First-principles data

1. intermetallic InAl$_{2}$ [I4/mmm]: PBEsol computed band-gap energy 0.0 eV
2. HfTeHI [R3m]: SOGGA11 conduction-band effective mass 0.73 m_e